oxygen-vacancy–fluorine complex near the interface of an amorphous Hf0.5Zr0.5O2 film on amorphous SiO2, d_int = 0.3 Å (in a-Hf0.5Zr0.5O2, from interface #1) | r²SCAN (remark: one site in one model; a lower structure may be missing; not checked against measurements) | defect passivation energy, F2 molecule reference, mid-gap Fermi level of amorphous Hf0.5Zr0.5O2 (negative = energy released): -5.13 eV | passivation reaction energy at the midgap Fermi level of amorphous Hf0.5Zr0.5O2, HF consumed and 1/2 H2 formed (negative if exothermic): -2.32 eV